Simulation summary

transition-state theory on rev-vdW-DF2//r2SCAN+rVV10 predicts that PH3 adsorbed on Cl-capped silicon (100)-(2×1) surface, one Cl on each atom of the dimers (1.18 nm² periodic slab model) (remark: not checked against measurements) has a log10 of the first-order rate constant for molecular desorption in s⁻¹ at 350 °C of 13.1 and a log10 of the first-order rate constant for molecular desorption in s⁻¹ at 450 °C of 13.1.
transition-state theory on ωB97M-V//r2SCAN+rVV10 predicts that TaCl5 adsorbed on a full inhibitor layer of (dimethylamino)trimethylsilane (bound by SiMe3(NMe2) + H* → SiC3H9* + C2H7N; 0.7 per nm²) on model SiOCH: methylated a-SiO2, 2.8 Si-CH3 nm⁻², 1.4 OH nm⁻² (1.45 nm² periodic slab model) (remark: not checked against measurements; one patch of a glass that a learned potential made; the slab may have a lower form; with estimated vibrations) has a log10 of the first-order rate constant for molecular desorption in s⁻¹ at 250 °C of 12.3.
transition-state theory on optB88-vdW//r2SCAN+rVV10 gives bis(ethylbenzene)molybdenum adsorbed on a full inhibitor layer of butylphosphonic acid (bound by BuPO3H2 → PC4H10O3* + ½ H2; 5.6 per nm²), less one molecule per cell, on clean TiN (100) facet (1.78 nm² periodic slab model) (remark: not checked against measurements; its electronic state is in doubt; with estimated vibrations) a log10 of the first-order rate constant for molecular desorption in s⁻¹ at 150 °C of 10.5, a log10 of the first-order rate constant for molecular desorption in s⁻¹ at 250 °C of 12.0 and a log10 of the first-order rate constant for molecular desorption in s⁻¹ at 350 °C of 13.1.
transition-state theory on ωB97M-V//r2SCAN+rVV10 gives tetrakis(dimethylamido)hafnium adsorbed on a full inhibitor layer of benzotriazole (bound by benzotriazole + NH2* → C6H4N3* + NH3; 3.4 per nm²) on amorphous Si3N4 with 4.3 NH2 and 4.3 NH per nm² (1.16 nm² cell) (remark: not checked against measurements; one patch of a glass that a learned potential made; the slab has a lower form; with estimated vibrations) a log10 of the first-order rate constant for molecular desorption in s⁻¹ at 150 °C of 10.3, a log10 of the first-order rate constant for molecular desorption in s⁻¹ at 250 °C of 12.0 and a log10 of the first-order rate constant for molecular desorption in s⁻¹ at 350 °C of 13.1.
transition-state theory on optB88-vdW//r2SCAN+rVV10 gives Mo(CO)6 adsorbed on a full inhibitor layer of iodoethane (bound by EtI → C2H4* + I* + ½ H2; 2.7 per nm²) on bare (110) face of tungsten (1.48 nm² periodic slab model) (remark: not checked against measurements; with estimated vibrations) a log10 of the first-order rate constant for molecular desorption in s⁻¹ at 150 °C of 11.4, a log10 of the first-order rate constant for molecular desorption in s⁻¹ at 250 °C of 12.3 and a log10 of the first-order rate constant for molecular desorption in s⁻¹ at 350 °C of 13.0.
transition-state theory on optB88-vdW//r2SCAN+rVV10 predicts that tricarbonyl(2,3-dimethylbutadiene)ruthenium adsorbed on a full inhibitor layer of butylphosphonic acid (bound by BuPO3H2 → PC4H10O3* + ½ H2; 5.7 per nm²) on bare (0001) face of ruthenium (1.57 nm² periodic slab model) (remark: not checked against measurements; the reference layer relaxed to a lower form; with estimated vibrations) has a log10 of the first-order rate constant for molecular desorption in s⁻¹ at 150 °C of 10.4, a log10 of the first-order rate constant for molecular desorption in s⁻¹ at 250 °C of 12.0 and a log10 of the first-order rate constant for molecular desorption in s⁻¹ at 350 °C of 13.0.
transition-state theory on ωB97M-V//r2SCAN+rVV10 predicts that tetrakis(dimethylamido)hafnium adsorbed on a full inhibitor layer of aniline (bound by aniline + OH* → C6H6N* + H2O; 4.5 per nm²) on amorphous Al2O3 surface with an OH density of 7.2 nm⁻² (1.11 nm² periodic slab model) (remark: not checked against measurements; one patch of a glass that a learned potential made; the slab has a lower form; with estimated vibrations) has a log10 of the first-order rate constant for molecular desorption in s⁻¹ at 150 °C of 10.6 and a log10 of the first-order rate constant for molecular desorption in s⁻¹ at 250 °C of 12.3.
transition-state theory on optB88-vdW//r2SCAN+rVV10 predicts that tetrakis(dimethylamido)hafnium adsorbed on a full inhibitor layer of ethanol (bound by EtOH → C2H5O* + ½ H2; 4.7 per nm²) on bare (111) face of copper (1.48 nm² periodic slab model) (remark: not checked against measurements; with estimated vibrations) has a log10 of the first-order rate constant for molecular desorption in s⁻¹ at 150 °C of 10.6 and a log10 of the first-order rate constant for molecular desorption in s⁻¹ at 250 °C of 12.3.